Calculated properties

Ba2SnS4 (P21/c) by r²SCAN → K 35 GPa, shear modulus 12 GPa, Young modulus 33 GPa
Mg6MnO8 (Fm-3m) by r²SCAN → K 152 GPa, shear modulus 114 GPa, Young modulus 274 GPa
Ca3Mo2O7 (Cmc21) by r²SCAN → K 157 GPa, shear modulus 67 GPa, Young modulus 177 GPa